compound; symmetry; functional; cell volume per atom [Å³ per atom]
PtPdSi2; Pmn21; PET-OMat-S (machine-learned potential); 15.2
HfZrTiGeO8; P222; MACE-MPA-0 (machine-learned potential); 10.7
ordered Al0.75Ga0.25P; P-43m; CHGNet 0.3.0 (machine-learned potential); 20.9
VWMoSi6; Fmm2; SevenNet-l3i5 (machine-learned potential); 13.4